DFT results

r2SCAN + SOC predicts that RbLiPbS2 (space group C2/m) has a valence spin splitting of 0.00 meV, a valence spin splitting coefficient α of 0.00 eV Å, a conduction spin splitting of 0.00 meV and a conduction spin splitting coefficient α of 0.00 eV Å.